compound	symmetry	method	result
Ni7Cu4Zn	P-1	r2SCAN	plasma frequency 5.00 eV; square root of the mean-square Fermi velocity 3.35 ×10⁵ m/s; ρ0λ product 10.0 ×10⁻¹⁶ Ω m²; lowest free-carrier plasma energy 4.83 eV; highest plasma frequency ωp in any direction 5.27 eV; ρλ product along the best axis 8.49 ×10⁻¹⁶ Ω m²
La₃Cu₃Si	No. 12	r2SCAN	plasma frequency 2.06 eV; square root of the mean-square Fermi velocity 2.44 ×10⁵ m/s; ρ0λ product 30.9 ×10⁻¹⁶ Ω m²; lowest free-carrier plasma energy 1.79 eV; highest plasma frequency ωp in any direction 2.50 eV; ρλ product along the best axis 21.8 ×10⁻¹⁶ Ω m²
PuAu2Zn3	P6/mmm	r2SCAN	plasma frequency 4.84 eV; square root of the mean-square Fermi velocity 3.69 ×10⁵ m/s; ρ0λ product 12.8 ×10⁻¹⁶ Ω m²; lowest free-carrier plasma energy 4.26 eV; highest plasma frequency ωp in any direction 5.83 eV; ρλ product along the best axis 9.60 ×10⁻¹⁶ Ω m²
MgCoGa	No. 74	r2SCAN	plasma frequency 4.68 eV; square root of the mean-square Fermi velocity 5.73 ×10⁵ m/s; ρ0λ product 16.1 ×10⁻¹⁶ Ω m²; lowest free-carrier plasma energy 4.24 eV; highest plasma frequency ωp in any direction 4.97 eV; ρλ product along the best axis 14.7 ×10⁻¹⁶ Ω m²
WMnB	C2/m	r2SCAN	plasma frequency 2.10 eV; square root of the mean-square Fermi velocity 2.52 ×10⁵ m/s; ρ0λ product 30.4 ×10⁻¹⁶ Ω m²; lowest free-carrier plasma energy 1.99 eV; highest plasma frequency ωp in any direction 2.16 eV; ρλ product along the best axis 29.3 ×10⁻¹⁶ Ω m²
TmPt2Si2	I4/mmm	r2SCAN	plasma frequency 5.21 eV; square root of the mean-square Fermi velocity 5.82 ×10⁵ m/s; ρ0λ product 11.1 ×10⁻¹⁶ Ω m²; lowest free-carrier plasma energy 4.84 eV; highest plasma frequency ωp in any direction 5.90 eV; ρλ product along the best axis 9.12 ×10⁻¹⁶ Ω m²
La₅Ga₃	No. 140	r2SCAN	plasma frequency 1.75 eV; square root of the mean-square Fermi velocity 2.00 ×10⁵ m/s; ρ0λ product 36.8 ×10⁻¹⁶ Ω m²; lowest free-carrier plasma energy 1.15 eV; highest plasma frequency ωp in any direction 1.99 eV; ρλ product along the best axis 29.8 ×10⁻¹⁶ Ω m²
Sc₂NiCu	No. 123	r2SCAN	plasma frequency 5.84 eV; square root of the mean-square Fermi velocity 5.41 ×10⁵ m/s; ρ0λ product 8.09 ×10⁻¹⁶ Ω m²; lowest free-carrier plasma energy 5.77 eV; highest plasma frequency ωp in any direction 5.88 eV; ρλ product along the best axis 8.04 ×10⁻¹⁶ Ω m²
Ca₄As₂N	No. 139	r2SCAN	plasma frequency 2.42 eV; square root of the mean-square Fermi velocity 3.48 ×10⁵ m/s; ρ0λ product 30.7 ×10⁻¹⁶ Ω m²; lowest free-carrier plasma energy 1.94 eV; highest plasma frequency ωp in any direction 2.63 eV; ρλ product along the best axis 26.4 ×10⁻¹⁶ Ω m²
BaMgAu2Ga	I-4m2	r2SCAN	plasma frequency 4.63 eV; square root of the mean-square Fermi velocity 6.41 ×10⁵ m/s; ρ0λ product 15.7 ×10⁻¹⁶ Ω m²; lowest free-carrier plasma energy 3.36 eV; highest plasma frequency ωp in any direction 5.15 eV; ρλ product along the best axis 12.8 ×10⁻¹⁶ Ω m²
La₃Rh₈Bi	No. 160	r2SCAN	plasma frequency 2.89 eV; square root of the mean-square Fermi velocity 3.36 ×10⁵ m/s; ρ0λ product 20.5 ×10⁻¹⁶ Ω m²; lowest free-carrier plasma energy 2.73 eV; highest plasma frequency ωp in any direction 2.97 eV; ρλ product along the best axis 19.5 ×10⁻¹⁶ Ω m²
SrMg	No. 12	r2SCAN	plasma frequency 3.96 eV; square root of the mean-square Fermi velocity 5.60 ×10⁵ m/s; ρ0λ product 19.0 ×10⁻¹⁶ Ω m²; lowest free-carrier plasma energy 3.63 eV; highest plasma frequency ωp in any direction 4.22 eV; ρλ product along the best axis 17.9 ×10⁻¹⁶ Ω m²
Ca₂Zn₃Al	No. 8	r2SCAN	plasma frequency 4.23 eV; square root of the mean-square Fermi velocity 6.31 ×10⁵ m/s; ρ0λ product 18.8 ×10⁻¹⁶ Ω m²; lowest free-carrier plasma energy 3.23 eV; highest plasma frequency ωp in any direction 4.82 eV; ρλ product along the best axis 14.6 ×10⁻¹⁶ Ω m²
V₃FeRh₂	No. 65	r2SCAN	plasma frequency 3.01 eV; square root of the mean-square Fermi velocity 2.22 ×10⁵ m/s; ρ0λ product 13.7 ×10⁻¹⁶ Ω m²; lowest free-carrier plasma energy 2.31 eV; highest plasma frequency ωp in any direction 3.72 eV; ρλ product along the best axis 9.07 ×10⁻¹⁶ Ω m²
Na₃Sr(O₂)₄	No. 69	r2SCAN	plasma frequency 1.62 eV; square root of the mean-square Fermi velocity 1.59 ×10⁵ m/s; ρ0λ product 31.6 ×10⁻¹⁶ Ω m²; lowest free-carrier plasma energy 1.04 eV; highest plasma frequency ωp in any direction 2.06 eV; ρλ product along the best axis 20.6 ×10⁻¹⁶ Ω m²
La₂ScNiRh₂Sn₃	No. 38	r2SCAN	plasma frequency 2.99 eV; square root of the mean-square Fermi velocity 3.46 ×10⁵ m/s; ρ0λ product 21.4 ×10⁻¹⁶ Ω m²; lowest free-carrier plasma energy 2.47 eV; highest plasma frequency ωp in any direction 3.73 eV; ρλ product along the best axis 15.8 ×10⁻¹⁶ Ω m²
Y2AgSn	Amm2	r2SCAN	plasma frequency 2.59 eV; square root of the mean-square Fermi velocity 3.83 ×10⁵ m/s; ρ0λ product 29.4 ×10⁻¹⁶ Ω m²; lowest free-carrier plasma energy 1.95 eV; highest plasma frequency ωp in any direction 3.52 eV; ρλ product along the best axis 17.3 ×10⁻¹⁶ Ω m²
Ti₂S₃	No. 148	r2SCAN	plasma frequency 2.64 eV; square root of the mean-square Fermi velocity 2.85 ×10⁵ m/s; ρ0λ product 21.0 ×10⁻¹⁶ Ω m²; lowest free-carrier plasma energy 1.27 eV; highest plasma frequency ωp in any direction 3.11 eV; ρλ product along the best axis 15.5 ×10⁻¹⁶ Ω m²
GdRh3B2	P6/mmm	r2SCAN	plasma frequency 4.84 eV; square root of the mean-square Fermi velocity 4.85 ×10⁵ m/s; ρ0λ product 11.0 ×10⁻¹⁶ Ω m²; lowest free-carrier plasma energy 3.06 eV; highest plasma frequency ωp in any direction 7.18 eV; ρλ product along the best axis 5.21 ×10⁻¹⁶ Ω m²
Ca2Mg3Ir	P63/mmc	r2SCAN	plasma frequency 3.37 eV; square root of the mean-square Fermi velocity 3.79 ×10⁵ m/s; ρ0λ product 17.5 ×10⁻¹⁶ Ω m²; lowest free-carrier plasma energy 3.37 eV; highest plasma frequency ωp in any direction 3.38 eV; ρλ product along the best axis 17.1 ×10⁻¹⁶ Ω m²
La5SnSe4	I4/m	r2SCAN+rVV10	plasma frequency 3.85 eV; square root of the mean-square Fermi velocity 6.03 ×10⁵ m/s; ρ0λ product 20.7 ×10⁻¹⁶ Ω m²; lowest free-carrier plasma energy 3.71 eV; highest plasma frequency ωp in any direction 4.13 eV; ρλ product along the best axis 17.8 ×10⁻¹⁶ Ω m²
Ru₃Ga₂Ge	No. 65	r2SCAN	plasma frequency 6.30 eV; square root of the mean-square Fermi velocity 5.29 ×10⁵ m/s; ρ0λ product 8.28 ×10⁻¹⁶ Ω m²; lowest free-carrier plasma energy 5.54 eV; highest plasma frequency ωp in any direction 6.67 eV; ρλ product along the best axis 7.24 ×10⁻¹⁶ Ω m²
Zr₁₂CuAl₃	No. 123	r2SCAN	plasma frequency 2.98 eV; square root of the mean-square Fermi velocity 2.69 ×10⁵ m/s; ρ0λ product 16.5 ×10⁻¹⁶ Ω m²; lowest free-carrier plasma energy 2.95 eV; highest plasma frequency ωp in any direction 3.02 eV; ρλ product along the best axis 16.4 ×10⁻¹⁶ Ω m²
Rh₂TiIn	No. 225	r2SCAN	plasma frequency 3.65 eV; square root of the mean-square Fermi velocity 3.08 ×10⁵ m/s; ρ0λ product 12.2 ×10⁻¹⁶ Ω m²
MnCoAs₂	No. 26	r2SCAN	plasma frequency 2.27 eV; square root of the mean-square Fermi velocity 2.37 ×10⁵ m/s; ρ0λ product 24.4 ×10⁻¹⁶ Ω m²; lowest free-carrier plasma energy 1.54 eV; highest plasma frequency ωp in any direction 3.15 eV; ρλ product along the best axis 13.5 ×10⁻¹⁶ Ω m²
Ca2ZnSi3	Fmmm	r2SCAN	plasma frequency 3.62 eV; square root of the mean-square Fermi velocity 5.68 ×10⁵ m/s; ρ0λ product 22.5 ×10⁻¹⁶ Ω m²; lowest free-carrier plasma energy 2.35 eV; highest plasma frequency ωp in any direction 4.31 eV; ρλ product along the best axis 16.9 ×10⁻¹⁶ Ω m²
La₂IrPdP₂O₂	No. 115	r2SCAN	plasma frequency 3.82 eV; square root of the mean-square Fermi velocity 4.53 ×10⁵ m/s; ρ0λ product 18.5 ×10⁻¹⁶ Ω m²; lowest free-carrier plasma energy 0.36 eV; highest plasma frequency ωp in any direction 4.67 eV; ρλ product along the best axis 12.3 ×10⁻¹⁶ Ω m²
Mg₄Pd₂Zn	No. 123	r2SCAN	plasma frequency 6.80 eV; square root of the mean-square Fermi velocity 10.2 ×10⁵ m/s; ρ0λ product 11.3 ×10⁻¹⁶ Ω m²; lowest free-carrier plasma energy 6.38 eV; highest plasma frequency ωp in any direction 7.01 eV; ρλ product along the best axis 10.5 ×10⁻¹⁶ Ω m²
Pd₈GaSi₂	No. 12	r2SCAN	plasma frequency 4.98 eV; square root of the mean-square Fermi velocity 6.09 ×10⁵ m/s; ρ0λ product 12.7 ×10⁻¹⁶ Ω m²; lowest free-carrier plasma energy 4.42 eV; highest plasma frequency ωp in any direction 5.44 eV; ρλ product along the best axis 11.2 ×10⁻¹⁶ Ω m²
Y₂FeCoSi₂	No. 115	r2SCAN	plasma frequency 3.24 eV; square root of the mean-square Fermi velocity 3.71 ×10⁵ m/s; ρ0λ product 17.7 ×10⁻¹⁶ Ω m²; lowest free-carrier plasma energy 2.71 eV; highest plasma frequency ωp in any direction 3.47 eV; ρλ product along the best axis 15.2 ×10⁻¹⁶ Ω m²
Hf₂FePt	No. 123	r2SCAN	plasma frequency 5.23 eV; square root of the mean-square Fermi velocity 5.48 ×10⁵ m/s; ρ0λ product 10.5 ×10⁻¹⁶ Ω m²; lowest free-carrier plasma energy 4.66 eV; highest plasma frequency ωp in any direction 5.49 eV; ρλ product along the best axis 9.61 ×10⁻¹⁶ Ω m²
CaYAgSn	No. 216	r2SCAN	plasma frequency 3.63 eV; square root of the mean-square Fermi velocity 5.69 ×10⁵ m/s; ρ0λ product 22.9 ×10⁻¹⁶ Ω m²